Relaxed structures from a DFT study of interstitial Mn at the 90° Shockley partial in Si (Fd-3m)

They can include metastable forms and reference structures, such as a clean host or a free molecule. Learned potentials proposed many of the starting structures, and made any amorphous part.

The defect in the dipole's cell (MnSi576, charge +2, net moment 5 μB), relaxed in r2SCAN:
577
Lattice="18.8602 -18.9094 0.0129 21.0645 18.9094 -0.0214 0 0 15.3992" pbc="T T T"
Si 19.644 -16.149 0.019
Si 21.832 -15.348 0.02
Si 15.077 -12.991 0.015
Si 21.739 -12.991 0.014
Si 17.299 -12.199 0.017
Si 23.924 -12.163 0.013
Si 10.55 -9.854 0.016
Si 17.263 -9.836 0.013
Si 23.898 -9.822 0.009
Si 19.488 -9.054 0.012
Si 19.514 -6.695 0.012
Si 26.125 -6.704 0.001
Si 8.26 -5.881 0.01
Si 15.07 -5.896 0.006
Si 21.742 -5.911 0.009
Si 28.34 -5.948 0.023
Si 21.833 -3.554 0.01
Si 28.384 -3.603 0.032
Si 15.166 -3.53 0.004
Si 3.682 -2.757 0.02
Si 17.44 -2.756 0.005
Si 24.072 -2.785 0.003
Si 17.733 -0.407 0.014
Si 1.086 0.398 0.031
Si 19.971 0.401 -0.004
Si 20.253 2.749 0.007
Si 34.037 2.711 0.016
Si 7.34 2.79 0.002
Si 13.743 2.895 0.017
Si 15.952 3.606 0.007
Si 22.501 3.551 0.006
Si 36.244 3.557 0.004
Si 16.014 5.941 0.01
Si 22.611 5.908 0.004
Si 29.358 5.895 0.015
Si 18.224 6.711 0.003
Si 24.854 6.684 0.007
Si 31.625 6.652 -0.002
Si 11.644 9.06 -0.009
Si 18.248 9.057 0.005
Si 24.891 9.051 0.003
Si 13.849 9.821 0.025
Si 20.455 9.849 -0.001
Si 27.125 9.832 0.013
Si 20.424 12.204 -0.003
Si 27.104 12.208 0.001
Si 16.024 12.934 -0.008
Si 22.632 12.995 -0.005
Si 22.539 15.354 -0.007
Si 18.113 16.13 -0.009
Si 30.601 -2.89 0.146
Si 3.351 -0.398 0.082
Si 7.63 0.428 0.072
Si 29.342 3.489 0.053
Si 13.83 12.154 0.057
Si 13.348 0.613 0.263
Si 31.18 -0.666 0.659
Si 11.135 0.616 1.255
Si 33.381 -0.597 1.681
Si 11.719 -3.423 1.806
Si 10.578 2.867 1.76
Si 16.332 -16.144 1.945
Si 18.533 -15.342 1.945
Si 18.426 -12.986 1.939
Si 25.024 -12.96 1.923
Si 13.906 -12.25 1.939
Si 20.634 -12.197 1.937
Si 13.895 -9.858 1.931
Si 20.598 -9.842 1.934
Si 27.187 -9.822 1.908
Si 16.135 -9.061 1.94
Si 29.405 -9.101 1.927
Si 9.433 -9.037 1.944
Si 22.807 -9.044 1.935
Si 29.401 -6.781 1.935
Si 16.165 -6.685 1.942
Si 22.832 -6.694 1.934
Si 9.436 -6.632 1.93
Si 18.412 -5.909 1.939
Si 25.05 -5.917 1.927
Si 11.688 -5.822 1.87
Si 25.134 -3.563 1.934
Si 4.835 -3.533 1.949
Si 18.511 -3.546 1.942
Si 33.754 -2.897 1.93
Si 20.763 -2.756 1.934
Si 14.057 -2.7 1.909
Si 21.026 -0.404 1.917
Si 27.6 -0.444 1.897
Si 23.294 0.399 1.887
Si 37.721 0.407 1.921
Si 23.607 2.745 1.919
Si 4.077 2.76 1.935
Si 16.964 2.756 1.937
Si 32.764 3.397 1.929
Si 19.189 3.549 1.934
Si 25.901 3.5 1.94
Si 6.228 3.607 1.905
Si 12.712 3.73 1.922
Si 32.727 5.811 1.924
Si 19.294 5.903 1.93
Si 25.981 5.878 1.921
Si 12.734 6.037 1.931
Si 14.949 6.738 1.935
Si 21.517 6.701 1.929
Si 8.343 6.765 1.862
Si 28.267 9.04 1.937
Si 14.954 9.065 1.946
Si 21.554 9.06 1.927
Si 17.153 9.845 1.93
Si 23.778 9.848 1.926
Si 17.121 12.188 1.93
Si 23.756 12.213 1.924
Si 19.312 12.986 1.924
Si 25.979 13.01 1.927
Si 19.217 15.336 1.917
Si 21.401 16.143 1.917
Si 21.09 18.501 1.929
Si 31.595 -6.02 2.02
Si 27.358 -2.805 1.955
Si 7.059 -2.705 1.957
Si 14.528 -0.372 2.01
Si 4.481 0.414 2.002
Si 16.745 0.402 1.962
Si 30.415 2.654 2.037
Si 28.241 6.638 1.971
Si 31.582 -3.694 2.091
Si 6.793 -0.339 2.108
Si 29.846 0.322 2.36
Si 11.234 -0.341 3.463
Si 34.27 0.348 3.7
Si 9.468 3.682 3.695
Si 26.088 -9.075 3.84
Si 12.779 -9.028 3.848
Si 12.792 -6.629 3.825
Si 10.66 -2.648 3.754
Si 24.292 -0.411 3.828
Si 36.58 -0.419 3.788
Si 1.107 0.406 3.849
Si 26.508 0.384 3.788
Si 33.997 2.71 3.838
Si 13.684 2.783 3.828
Si 22.517 3.546 3.85
Si 36.221 3.538 3.838
Si 22.624 5.908 3.848
Si 9.45 6.007 3.765
Si 24.87 6.687 3.848
Si 24.909 9.063 3.845
Si 20.415 12.194 3.849
Si 27.148 12.256 3.846
Si 22.621 12.985 3.847
Si 22.522 15.341 3.842
Si 18.113 16.144 3.839
Si 19.651 -16.146 3.871
Si 21.836 -15.342 3.871
Si 15.07 -13.006 3.86
Si 21.735 -12.992 3.863
Si 17.294 -12.211 3.862
Si 23.927 -12.196 3.858
Si 10.55 -9.865 3.864
Si 23.889 -9.854 3.857
Si 17.264 -9.847 3.86
Si 19.489 -9.061 3.859
Si 19.519 -6.701 3.858
Si 26.09 -6.748 3.853
Si 28.305 -6.049 3.855
Si 15.054 -5.869 3.865
Si 21.744 -5.908 3.857
Si 8.323 -5.801 3.864
Si 28.328 -3.742 3.87
Si 21.843 -3.553 3.854
Si 34.822 -3.612 3.884
Si 15.125 -3.492 3.87
Si 8.311 -3.386 3.854
Si 3.657 -2.766 3.865
Si 24.071 -2.764 3.852
Si 17.418 -2.743 3.868
Si 3.338 -0.406 3.872
Si 17.717 -0.394 3.923
Si 13.43 0.426 3.902
Si 19.987 0.398 3.878
Si 20.267 2.749 3.855
Si 26.983 2.704 3.888
Si 7.295 2.892 3.857
Si 15.9 3.554 3.858
Si 29.363 5.823 3.913
Si 15.991 5.906 3.859
Si 31.613 6.639 3.857
Si 18.206 6.689 3.853
Si 11.642 6.771 3.853
Si 18.237 9.038 3.851
Si 11.638 9.091 3.86
Si 13.856 9.814 3.878
Si 20.444 9.839 3.852
Si 27.148 9.863 3.856
Si 13.844 12.136 3.911
Si 16.021 12.954 3.862
Si 30.465 -2.888 4.024
Si 29.317 3.42 3.982
Si 7.704 0.602 4.124
Si 29.896 -0.653 4.573
Si 9.907 0.607 5.124
Si 27.677 -0.625 5.533
Si 10.445 2.851 5.628
Si 11.71 -3.433 5.739
Si 33.421 -0.437 5.721
Si 37.703 0.397 5.71
Si 8.356 6.745 5.715
Si 21.107 18.509 5.745
Si 16.305 -16.154 5.789
Si 18.512 -15.355 5.793
Si 18.415 -12.997 5.791
Si 25.023 -12.946 5.797
Si 13.945 -12.202 5.784
Si 20.624 -12.208 5.789
Si 20.587 -9.853 5.787
Si 13.917 -9.827 5.771
Si 27.193 -9.831 5.761
Si 22.795 -9.063 5.781
Si 29.398 -9.068 5.795
Si 9.431 -9.044 5.79
Si 16.153 -9.046 5.782
Si 16.18 -6.679 5.779
Si 22.813 -6.718 5.783
Si 29.396 -6.746 5.804
Si 9.435 -6.643 5.785
Si 25.024 -5.95 5.777
Si 31.601 -6.007 5.843
Si 18.425 -5.906 5.782
Si 11.682 -5.83 5.764
Si 4.82 -3.551 5.78
Si 25.081 -3.616 5.781
Si 18.53 -3.547 5.78
Si 27.29 -2.907 5.773
Si 20.78 -2.752 5.781
Si 33.707 -2.798 5.786
Si 7.029 -2.708 5.771
Si 14.017 -2.694 5.819
Si 21.062 -0.403 5.79
Si 4.319 0.408 5.824
Si 16.587 0.408 5.848
Si 23.301 0.406 5.775
Si 16.952 2.75 5.785
Si 4.08 2.772 5.784
Si 23.596 2.754 5.781
Si 19.186 3.541 5.778
Si 25.866 3.534 5.788
Si 32.863 3.516 5.789
Si 6.237 3.629 5.801
Si 12.658 3.584 5.755
Si 12.702 5.929 5.763
Si 19.293 5.899 5.777
Si 25.971 5.899 5.78
Si 32.789 5.888 5.777
Si 14.914 6.695 5.785
Si 21.519 6.691 5.775
Si 28.228 6.665 5.807
Si 14.937 9.034 5.799
Si 21.554 9.05 5.774
Si 28.261 9.052 5.784
Si 17.144 9.816 5.776
Si 23.779 9.835 5.772
Si 17.123 12.157 5.773
Si 23.752 12.2 5.768
Si 19.307 12.986 5.772
Si 25.972 12.994 5.77
Si 19.219 15.343 5.767
Si 21.406 16.146 5.767
Si 31.584 -3.684 5.899
Si 6.528 -0.374 5.885
Si 14.264 -0.333 5.948
Si 30.642 2.681 5.886
Si 31.242 0.378 6.174
Si 9.814 -0.373 7.309
Si 26.763 0.337 7.546
Si 10.409 -2.681 7.597
Si 24.445 -0.414 7.642
Si 34.522 0.374 7.607
Si 9.465 3.675 7.588
Si 9.441 5.997 7.642
Si 19.642 -16.15 7.719
Si 21.831 -15.348 7.72
Si 15.075 -12.993 7.714
Si 21.739 -12.991 7.714
Si 17.296 -12.2 7.717
Si 23.924 -12.163 7.713
Si 10.551 -9.859 7.716
Si 17.263 -9.835 7.713
Si 23.898 -9.822 7.709
Si 19.489 -9.052 7.712
Si 12.787 -9.049 7.697
Si 26.105 -9.042 7.686
Si 12.815 -6.664 7.675
Si 19.517 -6.692 7.712
Si 26.125 -6.703 7.701
Si 8.26 -5.882 7.709
Si 15.071 -5.895 7.705
Si 21.745 -5.904 7.709
Si 28.337 -5.937 7.723
Si 28.382 -3.592 7.732
Si 34.813 -3.637 7.684
Si 8.186 -3.509 7.699
Si 15.168 -3.529 7.704
Si 21.848 -3.545 7.709
Si 3.682 -2.757 7.72
Si 17.442 -2.756 7.705
Si 24.082 -2.755 7.702
Si 17.739 -0.407 7.713
Si 36.729 -0.413 7.665
Si 1.083 0.397 7.732
Si 19.979 0.399 7.696
Si 20.257 2.748 7.706
Si 27.024 2.696 7.667
Si 34.022 2.708 7.713
Si 7.34 2.79 7.702
Si 13.744 2.895 7.716
Si 29.329 3.439 7.738
Si 22.505 3.547 7.705
Si 15.953 3.606 7.707
Si 36.23 3.553 7.705
Si 29.365 5.835 7.717
Si 16.014 5.94 7.709
Si 22.615 5.905 7.703
Si 31.611 6.65 7.698
Si 11.645 6.739 7.683
Si 18.224 6.711 7.703
Si 24.858 6.682 7.705
Si 24.892 9.049 7.702
Si 11.642 9.062 7.691
Si 18.248 9.057 7.704
Si 13.848 9.822 7.724
Si 20.455 9.85 7.698
Si 27.128 9.829 7.711
Si 20.424 12.205 7.696
Si 27.105 12.205 7.7
Si 16.022 12.937 7.689
Si 22.632 12.995 7.695
Si 22.539 15.353 7.693
Si 18.108 16.133 7.689
Si 3.349 -0.398 7.782
Si 7.63 0.428 7.772
Si 13.828 12.154 7.756
Si 30.594 -2.858 7.853
Si 13.348 0.613 7.963
Si 31.139 -0.617 8.353
Si 11.135 0.616 8.954
Si 33.34 -0.611 9.359
Si 11.72 -3.423 9.505
Si 10.578 2.867 9.46
Si 16.327 -16.145 9.642
Si 18.528 -15.343 9.645
Si 18.425 -12.987 9.639
Si 25.024 -12.96 9.623
Si 13.902 -12.25 9.637
Si 20.632 -12.198 9.637
Si 13.895 -9.859 9.629
Si 20.597 -9.842 9.633
Si 27.186 -9.822 9.607
Si 16.135 -9.061 9.639
Si 29.403 -9.098 9.627
Si 9.432 -9.037 9.641
Si 22.806 -9.044 9.635
Si 29.398 -6.777 9.634
Si 16.166 -6.685 9.641
Si 22.832 -6.694 9.632
Si 9.436 -6.633 9.63
Si 18.414 -5.907 9.638
Si 25.047 -5.913 9.626
Si 11.688 -5.821 9.569
Si 25.136 -3.562 9.627
Si 4.835 -3.534 9.648
Si 18.516 -3.544 9.641
Si 33.751 -2.899 9.626
Si 20.767 -2.752 9.631
Si 14.057 -2.7 9.608
Si 21.044 -0.401 9.615
Si 27.608 -0.432 9.587
Si 23.316 0.393 9.565
Si 37.711 0.404 9.615
Si 23.615 2.741 9.617
Si 4.077 2.76 9.634
Si 16.965 2.756 9.637
Si 32.739 3.393 9.627
Si 19.191 3.548 9.633
Si 25.905 3.499 9.607
Si 6.228 3.607 9.605
Si 12.712 3.73 9.621
Si 32.725 5.807 9.617
Si 19.295 5.903 9.629
Si 25.986 5.874 9.619
Si 12.734 6.037 9.63
Si 14.949 6.737 9.634
Si 21.518 6.7 9.627
Si 8.342 6.765 9.562
Si 28.268 9.035 9.635
Si 14.954 9.064 9.644
Si 21.555 9.059 9.626
Si 17.153 9.845 9.629
Si 23.779 9.847 9.625
Si 17.12 12.188 9.626
Si 23.756 12.212 9.623
Si 19.311 12.987 9.622
Si 25.98 13.009 9.625
Si 19.216 15.337 9.613
Si 21.4 16.143 9.616
Si 21.083 18.5 9.628
Si 31.592 -6.02 9.719
Si 27.352 -2.788 9.656
Si 7.058 -2.705 9.656
Si 14.529 -0.372 9.709
Si 4.48 0.414 9.701
Si 16.747 0.402 9.66
Si 30.392 2.655 9.719
Si 28.247 6.636 9.651
Si 31.581 -3.696 9.778
Si 6.793 -0.339 9.807
Si 29.803 0.354 9.993
Si 11.234 -0.341 11.162
Si 34.256 0.338 11.37
Si 9.469 3.682 11.395
Si 26.089 -9.073 11.539
Si 12.779 -9.028 11.546
Si 26.09 -6.745 11.549
Si 12.792 -6.629 11.524
Si 24.072 -2.762 11.546
Si 10.66 -2.648 11.453
Si 24.295 -0.409 11.523
Si 36.573 -0.421 11.488
Si 1.105 0.405 11.547
Si 26.511 0.385 11.477
Si 33.99 2.703 11.522
Si 13.684 2.783 11.527
Si 22.519 3.545 11.541
Si 36.216 3.535 11.537
Si 22.624 5.908 11.546
Si 9.45 6.006 11.464
Si 31.611 6.64 11.549
Si 24.87 6.687 11.54
Si 24.909 9.063 11.545
Si 20.415 12.194 11.547
Si 27.147 12.256 11.545
Si 22.621 12.985 11.546
Si 22.522 15.341 11.541
Si 18.115 16.143 11.538
Si 19.651 -16.146 11.569
Si 21.836 -15.342 11.57
Si 15.067 -13.009 11.556
Si 21.736 -12.992 11.562
Si 17.292 -12.213 11.561
Si 23.928 -12.195 11.558
Si 10.55 -9.865 11.561
Si 23.89 -9.852 11.555
Si 17.263 -9.848 11.559
Si 19.489 -9.061 11.558
Si 19.519 -6.702 11.557
Si 28.304 -6.042 11.556
Si 15.054 -5.869 11.563
Si 21.744 -5.907 11.556
Si 8.323 -5.801 11.563
Si 28.325 -3.731 11.563
Si 21.845 -3.553 11.551
Si 34.826 -3.618 11.572
Si 15.125 -3.492 11.569
Si 8.311 -3.386 11.554
Si 3.657 -2.767 11.564
Si 17.419 -2.743 11.566
Si 3.337 -0.406 11.571
Si 17.718 -0.394 11.621
Si 13.43 0.426 11.601
Si 19.989 0.398 11.569
Si 20.268 2.749 11.555
Si 26.98 2.708 11.565
Si 7.295 2.892 11.556
Si 15.901 3.554 11.557
Si 29.358 5.836 11.605
Si 15.991 5.906 11.559
Si 18.206 6.689 11.552
Si 11.642 6.771 11.552
Si 18.237 9.039 11.55
Si 11.638 9.09 11.558
Si 13.856 9.811 11.576
Si 20.444 9.839 11.551
Si 27.148 9.864 11.55
Si 13.845 12.132 11.606
Si 16.022 12.95 11.561
Si 30.467 -2.89 11.716
Si 29.308 3.437 11.654
Si 7.704 0.602 11.823
Si 29.928 -0.628 12.185
Si 9.908 0.607 12.824
Si 27.708 -0.609 13.218
Si 10.445 2.851 13.328
Si 11.71 -3.432 13.439
Si 33.48 -0.455 13.425
Si 37.702 0.397 13.405
Si 8.357 6.745 13.414
Si 21.108 18.508 13.444
Si 16.307 -16.154 13.485
Si 18.515 -15.354 13.492
Si 18.416 -12.996 13.489
Si 25.023 -12.945 13.496
Si 13.945 -12.208 13.482
Si 20.625 -12.207 13.488
Si 20.588 -9.851 13.486
Si 13.914 -9.83 13.469
Si 27.194 -9.831 13.459
Si 22.797 -9.06 13.48
Si 29.4 -9.071 13.493
Si 9.431 -9.042 13.486
Si 16.151 -9.049 13.481
Si 16.178 -6.682 13.478
Si 22.816 -6.713 13.481
Si 29.398 -6.748 13.499
Si 9.434 -6.641 13.485
Si 31.605 -6.015 13.54
Si 18.423 -5.908 13.48
Si 25.029 -5.945 13.475
Si 11.682 -5.83 13.462
Si 4.82 -3.55 13.48
Si 25.089 -3.607 13.474
Si 18.526 -3.549 13.479
Si 27.303 -2.897 13.48
Si 20.776 -2.755 13.477
Si 33.717 -2.818 13.484
Si 7.029 -2.708 13.47
Si 14.017 -2.694 13.518
Si 21.048 -0.405 13.489
Si 4.319 0.408 13.522
Si 16.586 0.408 13.545
Si 23.284 0.411 13.454
Si 16.952 2.75 13.484
Si 4.081 2.772 13.483
Si 23.589 2.758 13.481
Si 19.186 3.541 13.476
Si 25.864 3.536 13.461
Si 32.879 3.506 13.491
Si 6.237 3.629 13.5
Si 12.658 3.583 13.454
Si 12.702 5.928 13.462
Si 19.292 5.9 13.476
Si 25.965 5.903 13.48
Si 32.783 5.883 13.469
Si 14.914 6.694 13.484
Si 21.519 6.691 13.472
Si 28.217 6.677 13.49
Si 14.937 9.033 13.499
Si 21.554 9.051 13.473
Si 28.258 9.063 13.484
Si 17.144 9.815 13.476
Si 23.779 9.836 13.471
Si 17.124 12.156 13.472
Si 23.751 12.201 13.468
Si 19.308 12.985 13.471
Si 25.972 12.995 13.469
Si 19.22 15.342 13.465
Si 21.407 16.146 13.467
Si 31.588 -3.692 13.584
Si 6.528 -0.374 13.583
Si 14.263 -0.333 13.647
Si 30.631 2.699 13.555
Si 31.284 0.361 13.804
Si 9.814 -0.373 15.009
Si 10.409 -2.68 15.296
Si 24.353 -0.441 15.346
Si 26.662 0.323 15.255
Si 34.541 0.382 15.315
Mn 29.169 0.868 15.256
Si 9.465 3.675 15.287
Si 9.441 5.997 15.341
Si 12.789 -9.05 15.397
Si 26.106 -9.044 15.385
Si 12.814 -6.664 15.374
Si 34.819 -3.64 15.39
Si 8.186 -3.508 15.398
Si 36.746 -0.415 15.369
Si 26.988 2.713 15.371
Si 11.646 6.738 15.382
